Simulation summary

Q: What does r2SCAN+U give for La2ZnCrO6 (P-1)?
A: The magnetic moment is 0.00 μB per atom.

Task: estimate the r²SCAN result for Am3NbO6 (P21/c).
Answer: formation energy -3.08 eV per atom

Q: What does r2SCAN+rVV10 give for K2CrAs2 (Ibam)?
A: The volume is 29.5 Å³ per atom.

Q: What does r2SCAN+U+rVV10 give for MnCs3Cl7 (P4/mbm)?
A: The energy above hull is 30 meV/atom and the density is 3.43 g/cm³.

Q: What does r²SCAN give for OsSr2H6 (Fm-3m)?
A: The electrons per atom (filled shells, Os 5d) is 7.6, the band centre from the valence band top (filled shells, Os 5d) is -1.00 eV, the electrons per atom (filled shells, H 1s) is 1.4 and the band centre from the valence band top (filled shells, H 1s) is -3.15 eV.

Task: estimate the r²SCAN result for In4Ag3Sr2Ge (P-4m2).
Answer: mean Bader basin volume (Sr) 21.1 Å³, mean Bader basin volume (Ag) 26.4 Å³, mean Bader basin volume (In) 26.3 Å³ and mean Bader basin volume (Ge) 26.6 Å³

Q: What does r2SCAN+U give for TiMnCaSrO6 (Pma2)?
A: The formation energy is -2.98 eV per atom.

Task: estimate the r²SCAN result for Ni7MgSb2 (I4/mmm).
Answer: states at the Fermi level 0.73 per eV per atom

Q: What does r²SCAN give for SnZnTi4 (Pmmn)?
A: The electrons per atom (filled shells, Ti 3d) is 3.0, the band centre from the Fermi level (filled shells, Ti 3d) is -1.29 eV, the electrons per atom (filled shells, Zn 3d) is 9.9, the band centre from the Fermi level (filled shells, Zn 3d) is -7.33 eV, the electrons per atom (filled shells, Sn 5s) is 1.4 and the band centre from the Fermi level (filled shells, Sn 5s) is -8.28 eV.

Q: What does r²SCAN give for Sc4IrAl (F-43m)?
A: The states at the Fermi level is 0.57 per eV per atom.

Task: estimate the r²SCAN result for Ir2SmGe2 (P4/nmm).
Answer: formation energy -0.86 eV per atom

Task: estimate the r²SCAN result for the Mössbauer signal from 99Ru nuclei in RuNiZr4 (I422).
Answer: isomer shift against Ru metal (Ru) 0.37 mm/s, quadrupole coupling (Ru) -0.69 mm/s, field gradient Vzz (Ru) -8.92 ×10²¹ V/m² and field gradient's asymmetry (Ru) 0.00

Task: estimate the r²SCAN result for Ga6FeTb4Ge6 (Im-3m).
Answer: mean Bader charge (Tb) 1.47 e, mean Bader charge (Fe) 0.15 e, mean Bader charge (Ga) -0.28 e and mean Bader charge (Ge) -0.72 e

Q: What does r²SCAN give for Ta4CuSe8 (P63/mmc)?
A: The mean Bader basin volume (Cu) is 12.3 Å³, the mean Bader basin volume (Ta) is 14.2 Å³ and the mean Bader basin volume (Se) is 25.2 Å³.

Q: What does r²SCAN give for ScCuS2 (Pnma)?
A: The mean Bader basin volume (Cu) is 12.8 Å³, the mean Bader basin volume (Sc) is 10.2 Å³ and the mean Bader basin volume (S) is 24.9 Å³.

Q: What does r2SCAN+U give for Pa2Mn3O8 (C2/m)?
A: The mean Bader basin volume (Mn) is 9.5 Å³, the mean Bader basin volume (Pa) is 17.1 Å³ and the mean Bader basin volume (O) is 13.8 Å³.

Q: What does r²SCAN give for BiPd4As (P21/m)?
A: The permittivity at 633 nm (ε1) is -4.3 and the permittivity at 633 nm (ε2) is 19.

Q: What does r²SCAN give for YCoSi (P4/nmm)?
A: The plasma frequency is 2.26 eV, the rms Fermi velocity is 2.80 ×10⁵ m/s, the resistivity times mean free path is 30.0 ×10⁻¹⁶ Ω m², the lowest plasma frequency is 1.65 eV, the highest plasma frequency is 2.50 eV and the resistivity times mean free path along best axis is 24.6 ×10⁻¹⁶ Ω m².

Q: What does r²SCAN give for Th4Sb3N4 (Amm2)?
A: The interband ε2 (0.5 eV) is 36, the interband ε2 (0.75 eV) is 15, the interband ε2 (1 eV) is 3.7, the interband ε2 (1.25 eV) is 1.9, the interband ε2 (1.5 eV) is 2.4 and the interband ε2 (2 eV) is 13.

Q: What does r²SCAN give for CrSmS3 (Pnma)?
A: The distance to the next valence band of its spin is 0.00 eV.

Task: estimate the r²SCAN result for V2Ni5Rh2 (P-1).
Answer: states at the Fermi level per eV per atom of its element (V 3d) 1.08, states at the Fermi level per eV per atom of its element (Ni 3d) 0.81 and states at the Fermi level per eV per atom of its element (Rh 4d) 0.62

Q: What does r²SCAN give for YAsO3 (R3m)?
A: The r2SCAN gap without the coupling is 4.67 eV.

Q: What does r2SCAN+rVV10 give for YLaPSe (R3m)?
A: The unscreened plasma energy of free electrons is 4.31 eV, the least unscreened plasma energy over polarisations is 3.90 eV, the lowest plasmon is 1.64 eV, the width of clear window above plasmon is 0.49 eV, the sunlight absorbed by an opaque piece is 57 % and the daylight through a 10 nm film is 76 %.

Task: estimate the r²SCAN result for SrCaSn2O6 (Pmc21).
Answer: energy above hull 11 meV/atom, cohesive energy 5.22 eV/atom, density 5.96 g/cm³ and formation energy with spin-orbit coupling -2.475 eV/atom